Computed values

r²SCAN gives a neutral mercury vacancy (V(Hg)) in triclinic Cd1 Hg1 Se4 Zn2 (P1) (32-atom cell) a mean outward displacement of first-shell atoms from the defect site of -0.274 Å and a max. displacement of host atoms of 0.361 Å. r²SCAN gives a neutral titanium vacancy (V(Ti)) in orthorhombic Ir5 Ti1 (Cmmm) (36-atom cell) a mean outward displacement of first-shell atoms from the defect site of -0.006 Å and a max. displacement of host atoms of 0.060 Å.